1. amorphous HfO2 with 6.7 OH per 100 Å² of surface, reaction [C8H17O3P]H* + HfCp(NMe2)3 → [C8H17O3P]Hf(C5H5)(NMe2)2* + HNMe2 (HfCp(NMe2)3 = (cyclopentadienyl)tris(dimethylamido)hafnium) at a full inhibitor layer of octylphosphonic acid (bound by OctPO3H2 + OH* → PC8H17O3* + H* + H2O; 5.0 per nm²), 1.19 nm² cell, gas at 10 Pa: transition-state theory on rev-vdW-DF2//r²SCAN+rVV10 (remark: not checked against measurements; from a constrained structure, not a true saddle; one patch of a glass that a learned potential made; the reference layer relaxed to a lower form; with estimated vibrations) Arrhenius activation energy of the reaction from the adsorbed state (250 °C) 8.10 eV, log10 of the rate constant of the reaction from the adsorbed state in s⁻¹ (250 °C) -69.9, log10 of the reaction probability per collision (250 °C) -84.6
2. bare TiN(100), reaction [C4H10N]* + Mo(CO)6 → [C4H10N]Mo(CO)5* + CO at a full inhibitor layer of butylamine (bound by BuNH2 → C4H10N* + ½ H2; 5.6 per nm²), less one molecule per cell,, 1.78 nm² cell, gas at 10 Pa: transition-state theory on r²SCAN+rVV10 (remark: not checked against measurements; from a constrained structure, not a true saddle; with estimated vibrations) Arrhenius activation energy of the reaction from the adsorbed state (250 °C) 1.78 eV, log10 of the prefactor of the reaction from the adsorbed state in s⁻¹ (250 °C) 13.1, log10 of the rate constant of the reaction from the adsorbed state in s⁻¹ (250 °C) -4.0, log10 of the reverse rate constant in s⁻¹ (250 °C) 3.7, log10 of the reaction probability per collision (250 °C) -18.3